PBEsol run on TaWAl2 [Pm] (remark: without LO-TO splitting) finished: top optical phonon = 368 cm⁻¹
r2SCAN run on trigonal CCuNb2S2 [P3m1], biaxially strained by -0.5% in the (11-20) plane (remark: without LO-TO splitting) finished: top optical phonon = 622 cm⁻¹
PET-MAD-S 1.6 (machine-learned potential) run on tetragonal Br2Li4O [I4/mmm], +2.25% axial strain along [110] at fixed cross-section (remark: without LO-TO splitting) finished: top optical phonon = 539 cm⁻¹
PET-OMAD-S (machine-learned potential) run on rock-salt PbSe [Fm-3m] (remark: without LO-TO splitting) finished: top optical phonon = 50 cm⁻¹ [lab value: zone-centre TO phonon 44 cm⁻¹ (NaCl type, 77 K)]